DFT results

[HSE06] HfZrO4 in Pc, Sc on Hf's site next to W on Hf's site, an ordered alloy: magnetic moment (q = +2) = 1 Bohr magnetons, magnetic moment (q = +1) = 0 Bohr magnetons, magnetic moment (q = 0) = 1 Bohr magnetons, magnetic moment (q = -1) = 2 Bohr magnetons, magnetic moment (q = -2) = 3 Bohr magnetons